Calculated properties

HSE06 run on a Si dangling bond (backed by three C) near the interface of SiO2 on 4H-SiC(1-100), 0.2 Å into the 4H-SiC from interface 1, total charge 0, reaction: Si• + H2O → Si-OH + H (remark: one path at one site in one model; not checked against measurements) finished: forward barrier height = 1.25 eV